Task: estimate the HSE06 result for V_O with 2 added F near the m-HfO2(001)/a-SiO2 interface (1.5 Å from interface 1 in m-HfO2) (remark: one site in one model; not checked against measurements).
Answer: binding energy (positive if bound) relative to 2 separate atoms of interstitial F 3.4 Å into the monoclinic HfO2 (Fermi level at the CBM of monoclinic HfO2) 2.02 eV